Simulation summary

[r²SCAN+rVV10] Lu1 Se3 [P4/nmm, tetragonal]: density = 7.49 g/cm^3, energy above the convex hull of competing phases = 42 meV atom⁻¹, crystal binding energy relative to isolated atoms = 4.44 eV/atom, D(EF) = 0.15 per eV per atom
[r2SCAN meta-GGA] Lu1 Sb2 Y1 [R-3m, rhombohedral]: density = 7.27 g/cm^3, crystal binding energy relative to isolated atoms = 4.69 eV/atom, D(EF) = 0.11 per eV per atom
[rev-vdW-DF2] NbOBr₂ (niobium oxydibromide) [C2, monoclinic]: density = 4.85 g/cm^3
[r²SCAN+rVV10] BiIO4 [C2221]: density = 7.30 g/cm^3, energy above the convex hull of competing phases = 54 meV atom⁻¹, crystal binding energy relative to isolated atoms = 3.37 eV/atom
[rev-vdW-DF2] NbI2Cl3 [Pmmn]: density = 3.43 g/cm^3, energy above the convex hull of competing phases = 58 meV atom⁻¹
[r2SCAN meta-GGA] A15 Nb₃Si: density = 7.70 g/cm^3, D(EF) = 1.33 per eV per atom [measured: Nb3Si (Ti3P type, P42/n): density 7.52 g/cm³ (from lattice parameters)]
[r2SCAN meta-GGA] Cs1 O8 P2 Ta1 [P2₁/m, monoclinic]: density = 4.06 g/cm^3, energy above the convex hull of competing phases = 19 meV atom⁻¹, crystal binding energy relative to isolated atoms = 5.85 eV/atom
[r²SCAN+D4] ZnB2O4 [C2]: density = 3.73 g/cm^3 [measured: ZnB2O4 (phase not stated): density 4.2 g/cm³ (single crystal)]
[r2SCAN meta-GGA] B1 H4 K3 Rb1 [P-4m2, tetragonal], spin polarisation off: density = 1.15 g/cm^3, crystal binding energy relative to isolated atoms = 2.37 eV/atom, D(EF) = 0.281 per eV per atom
[r2SCAN meta-GGA] Au1 H2 Pd2 [I4/mmm, tetragonal]: density = 12.65 g/cm^3, energy above the convex hull of competing phases = 5 meV atom⁻¹, crystal binding energy relative to isolated atoms = 3.35 eV/atom, D(EF) = 0.175 per eV per atom
[r²SCAN+rVV10] Be1 Br5 Li1 Pd1 [Pm, monoclinic]: density = 3.85 g/cm^3, energy above the convex hull of competing phases = 74 meV atom⁻¹, crystal binding energy relative to isolated atoms = 3.11 eV/atom
[r2SCAN meta-GGA] H2 Rh2 Zn1 [I4/mmm, tetragonal]: density = 9.97 g/cm^3, energy above the convex hull of competing phases = 69 meV atom⁻¹, crystal binding energy relative to isolated atoms = 3.51 eV/atom, D(EF) = 0.31 per eV per atom
[r²SCAN+rVV10] Au1 Na3 S2 [R-3c, rhombohedral]: density = 4.02 g/cm^3, energy above the convex hull of competing phases = -19 meV atom⁻¹, crystal binding energy relative to isolated atoms = 3.26 eV/atom
[r2SCAN meta-GGA] NbOCl₃ (niobium(V) oxychloride) [Pna2₁, orthorhombic]: density = 2.85 g/cm^3, energy above the convex hull of competing phases = 45 meV atom⁻¹, crystal binding energy relative to isolated atoms = 4.52 eV/atom [measured: NbOCl3 (P42/mnm): density 3.05 g/cm³]
[r²SCAN+rVV10] N1 Rh1 Sr1 [P4₂/mmc, tetragonal]: density = 6.22 g/cm^3, energy above the convex hull of competing phases = -167 meV atom⁻¹, crystal binding energy relative to isolated atoms = 4.86 eV/atom, D(EF) = 0.36 per eV per atom
[r2SCAN meta-GGA] As2 S17 Zn14 [Cm, monoclinic]: density = 3.94 g/cm^3, energy above the convex hull of competing phases = 35 meV atom⁻¹, crystal binding energy relative to isolated atoms = 3.14 eV/atom
[r²SCAN+rVV10] Cl6 K2 Pu1 [C2/m, monoclinic]: density = 3.38 g/cm^3, energy above the convex hull of competing phases = 9 meV atom⁻¹, crystal binding energy relative to isolated atoms = 3.75 eV/atom
[r2SCAN meta-GGA] Cd1 Mg2 Zn3 [R-3m, rhombohedral]: density = 5.61 g/cm^3, energy above the convex hull of competing phases = 56 meV atom⁻¹, crystal binding energy relative to isolated atoms = 1.57 eV/atom, D(EF) = 0.24 per eV per atom
[r2SCAN meta-GGA] Al2 Pd1 Rh1 [Fm-3m, cubic]: density = 7.96 g/cm^3, energy above the convex hull of competing phases = 72 meV atom⁻¹, crystal binding energy relative to isolated atoms = 5.16 eV/atom, D(EF) = 0.52 per eV per atom
[r²SCAN+D4] Bi3 Cl4 Lu1 O4 [Amm2, orthorhombic]: density = 7.58 g/cm^3, energy above the convex hull of competing phases = 9 meV atom⁻¹
[r²SCAN+rVV10] As2 B1 K1 Li2 [I4/mmm, tetragonal]: density = 2.68 g/cm^3, energy above the convex hull of competing phases = 113 meV atom⁻¹, crystal binding energy relative to isolated atoms = 3.26 eV/atom
[r²SCAN+rVV10] Br2 Nb1 S2 [P-1, triclinic]: density = 4.30 g/cm^3, energy above the convex hull of competing phases = -52 meV atom⁻¹, crystal binding energy relative to isolated atoms = 4.19 eV/atom
[r²SCAN+D4] Bi1 F1 O3 Te1 [P2₁, monoclinic]: density = 7.24 g/cm^3
[r2SCAN meta-GGA] TlP2N3F2 [P321]: density = 5.22 g/cm^3, energy above the convex hull of competing phases = 1 meV atom⁻¹, crystal binding energy relative to isolated atoms = 4.33 eV/atom
[r2SCAN meta-GGA] RaPoO3 [R3c]: density = 8.84 g/cm^3, energy above the convex hull of competing phases = -50 meV atom⁻¹, crystal binding energy relative to isolated atoms = 4.35 eV/atom
[r²SCAN+rVV10] Ba1 Ge3 O9 Ti1 [P-6c2, hexagonal]: density = 4.46 g/cm^3, energy above the convex hull of competing phases = 34 meV atom⁻¹, crystal binding energy relative to isolated atoms = 5.65 eV/atom
[r2SCAN meta-GGA] Cu2 P5 Si3 [Imm2, orthorhombic]: density = 3.43 g/cm^3, energy above the convex hull of competing phases = 17 meV atom⁻¹, crystal binding energy relative to isolated atoms = 4.12 eV/atom, D(EF) = 0.18 per eV per atom
[r²SCAN+rVV10] F5 Hg4 Sb1 [C2, monoclinic]: density = 9.01 g/cm^3, crystal binding energy relative to isolated atoms = 2.55 eV/atom
[r²SCAN+rVV10] Co2ZnB2 [Cmmm]: density = 7.62 g/cm^3, crystal binding energy relative to isolated atoms = 5.01 eV/atom, D(EF) = 0.381 per eV per atom
[r2SCAN meta-GGA] SrPd3Ga2 [P6/mmm]: density = 8.19 g/cm^3, energy above the convex hull of competing phases = -57 meV atom⁻¹, crystal binding energy relative to isolated atoms = 4.11 eV/atom, D(EF) = 0.19 per eV per atom
[r2SCAN meta-GGA] Na₃AsS₃ (trisodium trithioarsenite) [R3c, rhombohedral]: density = 2.57 g/cm^3, energy above the convex hull of competing phases = 13 meV atom⁻¹, crystal binding energy relative to isolated atoms = 3.14 eV/atom [measured: Na3AsS3 (P213): density 2.47 g/cm³]
[r2SCAN meta-GGA] Ba3 Bi2 H1 K1 [Imm2, orthorhombic]: density = 5.48 g/cm^3, crystal binding energy relative to isolated atoms = 2.95 eV/atom